Calculated properties

Crystal; Symmetry; System; Method; Remark; Result
Zr8CrFe2Pt; No. 21; -; optPBE-vdW; doubtful: it includes the strain energy of another functional's geometry; excess enthalpy over a mechanical mixture of C222 Zr8Fe3Pt and C222 Zr8Cr3Pt 7.097 meV atom⁻¹
In3GaSe4; R3m; Br substituting for Se (site 3 of 4), 1 in 16; HSE06+D3(BJ); doubtful; calculated widest band gap in the vicinity of the Fermi level 0.847 eV
CdNiF4; -; film with its surfaces parallel to the (010) planes, ~10 Å thick ({110} of the parent tetragonal lattice), outermost F replaced by H; r²SCAN; doubtful; VBM depth below vacuum 5.23 eV
Mg2HgZn2Se5; I-4m2; -; r²SCAN; -; average electron effective mass 0.15 mₑ
Hf8Sn(100) surface; No. 139; d_slab = 9.5 Å; PBEsol; -; surface formation energy 2.15 J/m^2
BaNCOI; No. 62; As_C, 1-in-8 replacement; PBEsol; -; substitutional energy 2.89 eV
CaPdIn; P31m; neutral N interstitial, 27-atom cell; r²SCAN; -; DOS within ~0.4 eV of EF 0.426 states/eV per atom
Pd9CuBi2; No. 123; Ni_Pd (site 4 of 4), 1-in-18 replacement; PBEsol; -; "DOS within ~0.4 eV of EF 0.714 states/eV per atom; electron spin polarization in an energy window around EF -9.00 %; total spin magnetic moment of the cell 0.934 μ_B; highest spin magnetic moment among all atomic sites 0.398 μ_B"
RhPdAs(10-10) surface; No. 189; d_slab = 5.6 Å; PBEsol; -; work function Φ 4.72 eV
ordered MoSi0.5Ge1.5(010) surface; No. 8; d_slab = 9.8 Å; r²SCAN; -; DOS within ~0.2 eV of EF 0.534 states/eV per atom
CoGeTe; No. 61; neutral V_Co, 24-atom simulation cell; LC-ωPBE; doubtful; "total spin magnetic moment of the cell 0.000 μ_B; highest spin magnetic moment among all atomic sites 0.015 μ_B"
MgAg3ZnGa(100) surface; No. 11; d_slab = 14.8 Å; r2SCAN+SOC; -; work function Φ 4.11 eV
MoVS4; C2/m; -; rev-vdW-DF2; -; DOS within ~0.4 eV of EF 0.547 states/eV per atom
AgSbSe3(100) surface; No. 12; d_slab = 20.4 Å; r²SCAN; -; work function Φ 5.39 eV
TiMo2Al2; P4/mbm; neutral B interstitial, 30-atom cell; AM05; -; DOS within ~0.4 eV of EF 0.532 states/eV per atom
Ta2Ti; No. 194; -; PET-OMat-S (machine-learned potential); -; formation energy from the elements 0.15 eV per atom
Ge3Cl8; No. 14; -; rVV10; -; mean atomic volume 24.6 A^3/atom
BaRh2Sb(10-10) surface; No. 166; d_slab = 7.8 Å; EV93; -; work function Φ 2.66 eV
CaYRhPd; No. 216; neutral V_Ca, 32-atom simulation cell; r²SCAN; -; "average nearest-neighbor outward relaxation at the defect site 0.031 Å; maximum change in position of a host atom 0.155 Å"
ordered SnS1.5Se0.5; No. 12; atomically thin sheet, number of layers: 2; r2SCAN+D3(BJ); -; VBM depth below vacuum 6.53 eV
Pt8Pd; -; film with its surfaces parallel to the (110) planes, roughly 12 Å in thickness, a {100} face of the cubic parent, outermost platinum substituted with ruthenium; HSE06; -; work function Φ 5.38 eV
orthorhombic CaZrO3; Pnma; Mo substituting for Ca, 1 in 8; HSE06; -; "lattice parameter a 5.758 Å; unit-cell edge length b 8.022 Å; unit-cell edge length c 5.560 Å; relative change in volume per atom -0.045 %"
In2BSb3; I-4m2; (100) surface, 4.2 Å film; HSE06; -; CBM depth below vacuum 3.93 eV
Mg2LaY2(001) surface; No. 63; d_slab = 8.2 Å; vdW-DF-C09; doubtful: it includes the strain energy of another functional's geometry; surface formation energy 1.15 J/m^2